With r2SCAN, we obtain for an O atom (bonded to 2 Ga and 1 Zn; 3.13 Å from the defect) at interstitial H (charge +1; as a hydroxyl; nearest metals Zn at 2.3 Å, Zn at 2.4 Å, In at 2.5 Å, Ga at 2.7 Å and Ga at 3.4 Å) in a-InGaZnO4 at a low density of 5.53 g/cm³ (remark: not checked against measurements; a learned potential made the glass; without the cell's charged background, about 0.2 eV higher per unit of positive charge; with the core hole its sign may differ) an O 1s BE shift (initial state only) vs. mean O BE of the defect-free film of 0.41 eV and an initial-state chemical shift of the O 1s XPS binding energy from the same atom's defect-free value of -0.06 eV.